DFT results

Q: What does PBEsol give for CoPd2IrGe8 (space group C2) (3 GPa)?
A: The mean atomic volume is 15.7 Å^3/atom.